Simulation summary

Q: What does PBEsol0 give for trigonal K6O2S (P-31m, No. 162) (under an applied pressure of 1.5 GPa)?
A: The calculated direct band gap is 2.860 eV.

Task: estimate the HISS result for orthorhombic Ag2CdGeSe2Te2 (Fmm2, No. 42).
Answer: calculated direct band gap 0.727 eV

Q: What does DD-PBE0+SOC give for monoclinic SnBr2 (C2/m, No. 12) (uniaxial strain ∥ [100]: +1.5%)?
A: The calculated direct band gap is 2.882 eV.
As measured, unstrained SnBr2 (Pnma) has a band gap of 3.4 eV.

Task: estimate the r2SCAN result for cubic YGaF6 (Fm-3m, No. 225).
Answer: calculated direct band gap 7.545 eV

Task: estimate the HSE06 result for orthorhombic Mg3Hf2TiIr3Ga3 (Imm2, No. 44) (under biaxial strain of +3.6% in the (001) plane, other dimensions fixed).
Answer: calculated direct band gap 1.447 eV

Q: What does r2SCAN give for YBS3 (C2/m)?
A: The calculated direct band gap is 2.134 eV.

Q: What does BLYP give for MgZn4S3Te2 (Imm2) (-1% uniaxial strain along [100])?
A: The calculated direct band gap is 1.126 eV.

Task: estimate the r2SCAN result for rhombohedral BaNiF6 (R-3, No. 148).
Answer: calculated direct band gap 2.481 eV